DFT results

Formula & Symmetry & Functional & Result \\
\hline
MgGa2SnN4 & P-421c & DFT-r2SCAN & formation energy from the elements -0.51 eV/atom \\
WRe & Amm2 & DFT-r2SCAN & calculated density 19.85 g/cm³; energy relative to competing phases 50 meV per atom; E$_{coh}$ 7.72 eV/atom; Fermi-level density of states 0.71 per eV per atom \\
Ti$_2$NbAu$_2$B$_4$ & P2$_1$/m & DFT-r2SCAN & V/N 11.8 Å3/atom \\
LiCuO$_2$ & R$\bar{3}$m & DFT-r2SCAN & G 81 GPa; elastic modulus (E) 202 GPa \\